alpha-Ge | LDA | theoretical bandgap 0.29 eV
trigonal RhAsI in P3m1, 2D sheet, 1 monolayer | PBE+D3(BJ) | DOS near E$_{F}$ (about ±0.2 eV) 0.697 states/eV per atom
tetragonal NaAlSi(100) slab in P4/nmm, 4.1 Å thin film | RPBE+D3 | ionization energy 3.12 eV
orthorhombic HfGeO$_{4}$(100) slab in Cmmm, 6.5 Å thin film | CHGNet 0.3.0+D3(BJ) (machine-learned potential) | specific surface energy 0.88 J/m^2
hexagonal Mg$_{2}$LaTe$_{3}$F in P$\bar{6}$m2, +1.6% biaxial strain in the (0001) plane, indexed on the ordered cell | HSE06+D3(BJ) | theoretical largest energy gap near the Fermi level 2.182 eV | theoretical highest occupied to lowest unoccupied eigenvalue gap 2.182 eV
rhombohedral GeSb$_{2}$Se$_{4}$ in R3m, 2D sheet, 2 layers thick | rev-vdW-DF2 (remark: doubtful) | workfunction 4.69 eV
Co3NiHfZrSi4 in P2 | GGA-PBE (remark: doubtful: it includes the strain energy of another functional's geometry) | ΔH$_{mix}$ relative to Co$_{4}$HfZrSi$_{4}$ (Cmmm) and Ni$_{4}$HfZrSi$_{4}$ (Cmmm) 8.981 meV/atom
orthorhombic ordered Sn$_{0.5}$Ge$_{0.25}$Si$_{0.25}$ in Pmm2, substitutional arsenic impurity at the tin site (next to 2 Ge and 2 Sn), 25% As doping, +0.5% biaxial strain in the (001) plane ({001} in the parent tetragonal cell) | LDA | DOS near E$_{F}$ (about ±0.4 eV) 0.330 states/eV per atom
RbK2AuO in #123 | MACE-MPA-0 (machine-learned potential) | bulk modulus B 16 GPa
tetragonal Sc$_{2}$AlN$_{3}$(110) slab in I4/mmm, 8.8 Å thin film | rev-vdW-DF2 | ionization energy 3.89 eV
HfSeTe, Bi substituting for Te in a sheet, 1 in 12 | GGA-PBEsol | a 3.770 angstrom | thickness between the outermost atoms 3.584 angstrom | average nearest-neighbor distance at the 3-coordinate dopant site 3.039 angstrom | per-atom area change ΔA/A$_{0}$ -1.341 %
ZrMoN2 in P-6m2, C substituting for N, 1 in 18 | r²SCAN | a 2.985 angstrom | cell length c 5.687 angstrom | average nearest-neighbor distance at the 7-coordinate dopant site 2.276 angstrom | atomic volume change ΔΩ/Ω$_{0}$ 0.143 %
rhombohedral NiPd(11$\bar{2}$0) slab in R$\bar{3}$m, 6.6 Å thin film | GGA-PBE | specific surface energy 1.84 J/m^2
AlB2-type NbB$_{2}$ | SevenNet-l3i5 (machine-learned potential) | cell volume per atom 9.4 Å3/atom
rhombohedral Zr$_{2}$Ti$_{2}$CN$_{3}$ in R3m, neutral zirconium-on-titanium antisite (next to 3 C and 3 N), supercell of 32 atoms | r²SCAN | average outward movement of the atoms coordinating the defect site 0.056 angstrom | maximum atomic displacement in the host lattice 0.060 angstrom
In4Se3S in C2/m, sheet, 2 layers | r2SCAN+D3(BJ) | average nearest-neighbour interatomic distance 2.600 angstrom | thickness between the outermost atoms 13.73 angstrom | average interlayer spacing 8.384 angstrom